{"formula": "cubic W2NbTa", "sg": "F-43m, #216", "xc": "vdW-DF-cx", "density of states within about 0.4 eV of the Fermi level [states/eV per atom]": 0.692}
{"formula": "Ga2TeSe", "case": "2D form", "xc": "r²SCAN", "electron affinity [eV]": 3.8}
{"formula": "L12 GaFe3", "sg": "Pm-3m, #221", "case": "Ir incorporated on the Ga sublattice, 1 in 8", "xc": "PET-OMat-S (machine-learned potential)", "substitution energy [eV]": 0.8}
{"formula": "orthorhombic Hf2B3C", "sg": "Imm2, #44", "xc": "RPA@r2SCAN", "remark": "doubtful: the cell and its end members may not have kept one structure", "energy of mixing from HfB2 and HfC2 in the P6/mmm structure [meV/atom]": 96.92}
{"formula": "Hf2TiN2O3", "sg": "Amm2", "case": "neutral Hf vacancy (site 1 of 3), 48-atom cell, from the pure elements", "xc": "r²SCAN", "remark": "doubtful: two programs disagree under PBEsol", "defect formation energy [eV]": 13.3}
{"formula": "monoclinic SnGe2C2Si7", "sg": "Cm, #8", "xc": "PET-OMat-S (machine-learned potential)", "volume [Å³ per atom]": 18}
{"formula": "SiSn", "sg": "Fmmm", "case": "neutral Sn-on-Si antisite, 48-atom cell, Si-rich", "xc": "r²SCAN", "defect formation energy [eV]": -0.7}
{"formula": "cubic strontium aluminum niobate", "sg": "Fm-3m, #225", "case": "As incorporated on the Nb sublattice, 1 in 4", "xc": "HSE", "substitution energy [eV]": 5.9}